Computed values

[LDA] Sc4Te3Se [Cmmm], +1.2% uniaxial strain along [100]: density of states within about 0.2 eV of the Fermi energy = 0.670 states/eV per atom
[HSE06] AlZnY2 [P4/mmm]: density of states within about 0.2 eV of the Fermi energy = 0.363 states/eV per atom, average Fermi velocity = 5.473 10⁵ m/s
[HSE06] AgAu2Sn4 [R-3m] (remark: doubtful): density of states within about 0.2 eV of the Fermi energy = 0.360 states/eV per atom
[r2SCAN] hexagonal ε-NbN, at 1.5 GPa, started as P63/mmc: density of states within about 0.2 eV of the Fermi energy = 0.553 states/eV per atom
[HSE06] ZrAl6 [Fm-3m] (remark: doubtful): density of states within about 0.2 eV of the Fermi energy = 0.333 states/eV per atom
[PBEsol] NiAl2Mn2Co3 [P-4m2]: density of states within about 0.2 eV of the Fermi energy = 0.439 states/eV per atom, degree of spin polarisation around E_F = 57.94 %, maximum site-projected spin moment = 2.852 μB, E_MCA (positive: easy axis, negative: easy plane) = 0.005 meV/atom, MAE per unit volume (positive for easy-axis anisotropy) = 0.069 MJ/m³, orbital part of the moment on the most strongly magnetic element = 0.013 μB
[PBEsol] NiMoV2 [P4/mmm], at 3 GPa: density of states within about 0.2 eV of the Fermi energy = 1.250 states/eV per atom
[PBEsol] HgScMg2 [I4/mmm]: density of states within about 0.2 eV of the Fermi energy = 0.409 states/eV per atom